[PBEsol+SOC] tetragonal HoRh₂B₂C in I4/mmm, no. 139 (remark: not the ground state): net magnetic moment μ = 0.6 μB per atom